Calculated properties

1. MgLaPdSi2 (I-4m2), As substituting for Si, 1 in 10: optB88-vdW N(E) within ~0.4 eV of E<sub>F</sub> 0.245 states/eV per atom
2. zinc orthostannate (Cmmm, No. 65): DFT-HSE06 formation energy -1.58 eV per atom
3. Na<sub>2</sub>HgSe<sub>2</sub> (I4/mmm, No. 139), (110) surface, thickness t = 9.0 Å: DFT-r2SCAN E<sub>vac</sub> − E<sub>CBM</sub> 3.45 eV
4. Pd<sub>3</sub>AuBi<sub>6</sub>Sb<sub>2</sub> (R-3, No. 148), (0001) surface, thickness t = 7.9 Å: DFT-PBEsol (remark: doubtful: the cells may differ in a second way, such as a distortion that only some of them made, so their differences needn't come from the stated change) electron work function 4.15 eV
5. InGaBP<sub>3</sub> (Cm, No. 8): DFT-PBEsol formation energy -0.18 eV per atom
6. Ba<sub>2</sub>GeSe<sub>4</sub> (P2<sub>1</sub>/m, No. 11), Ge-site Sn, on 1 of 4 sublattice sites: DFT-r2SCAN substitution energy 0.01 eV
7. Ti<sub>2</sub>Pt<sub>3</sub>Se<sub>10</sub> (C2/m, No. 12), isolated sheet, layer count 2: HSE12 E<sub>vac</sub> − E<sub>CBM</sub> 4.66 eV
8. MoGaO<sub>3</sub> (C2/c, No. 15): DFT-PBEsol (remark: not the ground state; without LO-TO splitting) highest phonon wavenumber at q = 0 (without LO–TO splitting) 741 cm⁻¹
9. Ta5W4Ru, (110) film, about 9 Å thick: vdW-DF2 N(E) within ~0.2 eV of E<sub>F</sub> 0.770 states/eV per atom
10. hexagonal Gd2O3 (P-3m1), (0001) surface, 17.5 Å film: DFT-r2SCAN ionization energy 6.15 eV
11. Pd<sub>3</sub>Bi<sub>3</sub>Sb (R-3, No. 148): DFT-PBEsol N(E) within ~0.4 eV of E<sub>F</sub> 0.477 states/eV per atom
12. CoPdNi<sub>2</sub> (P3m1, No. 156): DFT-PBEsol N(E) within ~0.2 eV of E<sub>F</sub> 1.401 states/eV per atom, ⟨v<sub>F</sub>⟩ 2.435 10⁵ m/s, spin polarization near E<sub>F</sub> -74.85 %, isotropic shear modulus μ (Hill approximation) 83.65 GPa, Hill-averaged Young's modulus 222.6 GPa, elastic tensor component C<sub>11</sub> 351.7 GPa
13. cubic RhNaK2F6 (Fm-3m, no. 225), (110) facet, 11.8 Å film: DFT-PBEsol E<sub>vac</sub> − E<sub>CBM</sub> 3.39 eV
14. Ga7P4As3 (Imm2): DFT-PBEsol calculated widest DOS gap near the Fermi level E<sub>F</sub> 1.012 eV, calculated energy separation between the highest filled and lowest empty states 1.012 eV
15. Rb<sub>2</sub>MnHgCl<sub>6</sub> (I4/mmm, No. 139), Cl-site Br, on 1 of 18 sublattice sites: DFT-PBEsol (remark: not the ground state) total spin moment per cell 14.94 Bohr magnetons, maximum atom-resolved spin moment 4.301 Bohr magnetons
16. Ca3Cu2O5 (Immm): DFT-r2SCAN cell length a 3.215 Å, b 3.800 Å, lattice parameter c 19.79 Å, mass density 4.497 g/cm^3, mean nearest-neighbor separation 2.051 Å, shortest interatomic distance 1.900 Å
17. Ni<sub>6</sub>InSb (P-6m2, No. 187), neutral vacancy on the Ni sublattice (site 1 of 2), 24-atom supercell, referenced to the pure elements: DFT-r2SCAN formation energy 0.69 eV
18. Cs<sub>3</sub>VO<sub>2</sub>S<sub>2</sub> (Imm2, No. 44), (100) surface, thickness t = 16.3 Å: DFT-PBEsol mean nearest-neighbor separation 2.251 Å, height difference between the highest and lowest nuclei in the film 14.06 Å, shortest interatomic distance 1.661 Å
19. HgZn<sub>3</sub>O<sub>4</sub> (Pmn2<sub>1</sub>, No. 31): DFT-HSE06 (remark: doubtful) calculated widest DOS gap near the Fermi level E<sub>F</sub> 1.230 eV
20. Hf<sub>3</sub>Zr<sub>2</sub>Se<sub>6</sub>Te<sub>4</sub> (P3m1, No. 156), neutral vacancy on the Se sublattice (site 1 of 6), periodic cell with 45 atoms: HSEsol N(E) within ~0.4 eV of E<sub>F</sub> 0.262 states/eV per atom
21. ScNi<sub>3</sub>Ga<sub>2</sub> (P6<sub>3</sub>/mmc, No. 194), (10-10) surface, thickness t = 3.5 Å: DFT-PBEsol N(E) within ~0.2 eV of E<sub>F</sub> 0.720 states/eV per atom
22. Pb<sub>2</sub>Sn<sub>8</sub>Se<sub>5</sub>Te<sub>5</sub> (P1, No. 1), neutral vacancy on the Te sublattice (site 3 of 5), 40-atom supercell, referenced to the pure elements: DFT-PBEsol formation energy 2.06 eV
23. Hf<sub>3</sub>Te<sub>2</sub> (I4/mmm, No. 139), Hf-site Na (13-fold site), on 1 of 15 sublattice sites: rev-vdW-DF2 (remark: doubtful: it includes the strain energy of another functional's geometry) substitution energy 1.45 eV
24. Cs2Te3 (Immm): DFT-HSE06 calculated smallest direct gap 1.289 eV